Computed values

With DFT (PBEsol), we obtain for a (0001) slab of β-silicon nitride (film thickness 7.3 Å) (remark: doubtful: it includes the strain energy of another functional's geometry) a specific surface energy of 2.9 J m⁻². Measurements on Si3N4 (phase not stated) find a mean surface energy of 1.8 J/m² (clean powder).

With DFT (PBE), we obtain for a (11-20) slab of α-nickel monosulfide (film thickness 6.8 Å) (remark: doubtful: it includes the strain energy of another functional's geometry) a specific surface energy of 0.1 J m⁻².

With DFT (LDA), we obtain for the (100) surface of Ga5P4As [Imm2] (5.9 Å film) (remark: doubtful: it includes the strain energy of another functional's geometry) a specific surface energy of 1.0 J m⁻².

With DFT (r2SCAN), we obtain for a (11-20) slab of CuPt-ordered InGaP2 (film thickness 8.0 Å) (remark: doubtful: it includes the strain energy of another functional's geometry) a specific surface energy of 0.7 J m⁻².

With rev-vdW-DF2, we obtain for a (110) slab of TiPtSi [No. 216] (film thickness 4.2 Å) (remark: doubtful: it includes the strain energy of another functional's geometry) a specific surface energy of 2.2 J m⁻².

With DFT (LDA), we obtain for a (110) slab of TaNbSe8 [No. 89] (film thickness 16.7 Å) (remark: doubtful: it includes the strain energy of another functional's geometry) a specific surface energy of 0.4 J m⁻².

With DFT (LDA), we obtain for a (100) slab of In3P2As [No. 44] (film thickness 6.3 Å) a specific surface energy of 0.8 J m⁻².

Calculations on the (11-20) surface of Pb2SeTe [R-3m] (8.9 Å film) with DFT (PBE) (remark: doubtful: it includes the strain energy of another functional's geometry) yield a specific surface energy of 0.2 J m⁻².

Calculations on the (100) surface of SnSiO4 [P-421m] (8.9 Å film) with PW91 (remark: doubtful: it includes the strain energy of another functional's geometry) yield a specific surface energy of 0.8 J m⁻².

Calculations on a (11-20) slab of TaSiC2 [No. 160] (film thickness 9.6 Å) with MACE-MPA-0 (machine-learned potential) yield a specific surface energy of 1.6 J m⁻².

Calculations on a (100) slab of α-caesium bifluoride (film thickness 6.1 Å) with DFT (LDA) (remark: doubtful: it includes the strain energy of another functional's geometry) yield a specific surface energy of 0.3 J m⁻².

With DFT (PBE), we obtain for a (11-20) slab of L11 CoPt [No. 166] (film thickness 8.1 Å) a specific surface energy of 2.0 J m⁻².